Computed values

| Compound | System | Functional | Remark | Result |
|---|---|---|---|---|
| tantalum-doped anatase TiO2 (I41/amd), 3.12% Ti-site substitution, 9.1×10²⁰ cm⁻³ | periodic charge-neutral doping, pristine r2SCAN lattice constants, SOC not included | TASK on r²SCAN geometries | the same calculation in HSE06 missed its lab check | calculated change in the band gap on doping (between the host-like band edges) 0.085 eV |
| α-cristobalite SiO2(101) with 4.9 single silanols per nm² | reaction O-SiH2(NEt2)* + H2 → O-SiH3* + HNEt2 (co-reactant's ligand exchange; following O-H* + SiH2(NEt2)2 → O-SiH2(NEt2)* + HNEt2; the grafted Si is bonded to one O of the surface), 1.63 nm² cell | r²SCAN+rVV10 | this method missed its lab check on barriers; a lower path may exist | activation barrier (from the adsorbed state) 1.86 eV; transition-state energy (relative to the separated reactants) 1.81 eV; reverse barrier (from the adsorbed products) 1.43 eV; overall barrier (largest rise from any state to a later one, desorption included) 1.86 eV |
| reaction of adsorbed Al(CH3)3Cl with adsorbed MoCl4 to form adsorbed Al(CH3)2Cl and Mo(CH3)Cl4 on Mo(111) | - | rev-vdW-DF2 | this method puts whole depositions too far uphill | reaction energy (each species adsorbed separately) -1.58 eV |
| ferroelectric LiNbO3 | Ir atom occupying a Nb lattice site | r2SCAN | - | distance from the Ir atom to its nearest neighbour, O (charge +1) 1.88 Å; displacement of the Ir atom from the lattice site (charge +1) 0.10 Å; distance from the Ir atom to its nearest neighbour, O (charge 0) 1.87 Å; displacement of the Ir atom from the lattice site (charge 0) 0.13 Å; distance from the Ir atom to its nearest neighbour, O (charge -1) 1.96 Å; displacement of the Ir atom from the lattice site (charge -1) 0.15 Å |